First-principles data

| formula | system | theory | remark | result |
|---|---|---|---|---|
| 2L WSe2 (R-type, AbA BcB → AbA CaC sliding) | biaxially strained by -2%, stacking written from the bottom layer up, anion sites capitalized | DFT-LDA | not checked against measurements; the LDA lacks long-range dispersion | interlayer E_bind 12.27 meV/Å^2 |
| antiparallel bilayer of BN sliding from Ab Ba to Ab Cb stacking | bottom-up stacking notation, uppercase anions | optB86b-vdW | not checked against measurements; sensitive to the choice of valence shells | interlayer binding energy (in Ab Ba stacking) 23.96 meV/Å²; sliding barrier (out of Ab Ba stacking) 5.61 meV per unit cell; sliding barrier per area (out of Ab Ba stacking) 1.028 meV/Å²; sliding barrier (out of Ab Cb stacking) 1.81 meV per unit cell; peak interlayer shear stress (out of Ab Ba stacking) 301 MPa |
| stack of α-In2Se3-type In2S3 (fourfold side up), α-In2Se3-type In2S3 (fourfold side up) and α-In2Se3-type In2S3 (fourfold side down) (bottom to top) in AcBbA BaCcB CaAbC stacking | bottom-up stacking notation, uppercase anions | DFT-LDA | not checked against measurements; rough, as the gap is nearly or fully closed; the LDA lacks long-range dispersion | interlayer adhesion energy per interface 9.71 meV/Å^2 |
| 5L MoS2 (AbA/CaC/AbA/CaC/AbA stacking) | bottom-up stacking notation, uppercase anions | DFT-LDA | not checked against measurements; the LDA lacks long-range dispersion | interlayer adhesion energy per interface 12.58 meV/Å^2 |
| 5-layer stack of WS2 in AbA BcB CbC BaB AbA stacking | bottom-up stacking notation, uppercase anions | DFT-LDA | not checked against measurements; the LDA lacks long-range dispersion | interlayer adhesion energy per interface 12.39 meV/Å^2 |